{"compound": "Ni2SnSb", "system": "(010) film, about 10 Å thick (on the ordered crystal's own axes), with In for the outermost Sn", "method": "GGA-PBEsol", "electron work function [eV]": 4.32}
{"compound": "CaPtSn", "space_group": "P-62m", "system": "(10-10) face, t_film = 19.1 Å", "method": "HSE", "electron work function [eV]": 3.06}
{"compound": "Y3Rh2Au3", "system": "film, in (10-10) orientation,, roughly 12 angstroms thick, using the ordered phase's crystallographic axes, outermost rhodium atoms replaced by palladium", "method": "HISS", "electron work function [eV]": 3.39}
{"compound": "FeCo4", "system": "film, in (0001) orientation,, ~8 Å thick ({111} of the parent cubic lattice), outermost Co replaced by Mn", "method": "WC", "electron work function [eV]": 3.28}
{"compound": "Ti2Rh6B", "space_group": "Fm-3m", "system": "(111) face, t_film = 18.0 Å", "method": "HSE", "electron work function [eV]": 5.21}
{"compound": "W3Mo4", "space_group": "C2/m", "system": "(110) face, t_film = 8.6 Å", "method": "GGA-PBEsol", "electron work function [eV]": 4.46}
{"compound": "Ti2Sn", "system": "film, in (10-10) orientation,, thickness ~8 Å, Ga replacing the outermost Sn atoms", "method": "r²SCAN", "remark": "doubtful", "electron work function [eV]": 3.96}
{"compound": "LaCoNiAs2", "space_group": "I-4m2", "system": "(100) face, t_film = 6.1 Å", "method": "HSE", "remark": "doubtful", "electron work function [eV]": 3.74}
{"compound": "LaCoC", "space_group": "P2_1/c", "system": "(010) face, t_film = 12.5 Å", "method": "r²SCAN", "electron work function [eV]": 2.47}
{"compound": "MoPd2", "space_group": "R-3m", "system": "(0001) face, t_film = 6.7 Å", "method": "HSE", "electron work function [eV]": 4.14}
{"compound": "VIr3", "space_group": "P63/mmc", "system": "(0001) surface, 6.5 Å film", "method": "GGA-PBEsol", "electron work function [eV]": 5.44}
{"compound": "Hf2ZrCN2", "space_group": "Immm", "system": "(001) face, t_film = 9.7 Å", "method": "HSE", "electron work function [eV]": 2.72}
{"compound": "Zr6VGa2", "system": "film, in (10-10) orientation,, roughly 13 angstroms thick, using the ordered phase's crystallographic axes, outermost gallium atoms replaced by indium", "method": "optPBE-vdW", "electron work function [eV]": 4.03}
{"compound": "V2AlN", "space_group": "P6_3/mmc", "system": "(11-20) face, t_film = 4.3 Å", "method": "r²SCAN", "electron work function [eV]": 3.86}
{"compound": "BaNiGa2", "space_group": "R-3m", "system": "(10-10) surface, 6.0 Å film", "method": "GGA-PBEsol", "electron work function [eV]": 3.24}
{"compound": "PtNi2", "system": "film, in (010) orientation,, thickness ~11 Å, Co replacing the outermost Ni atoms", "method": "DFT-LDA", "electron work function [eV]": 5.42}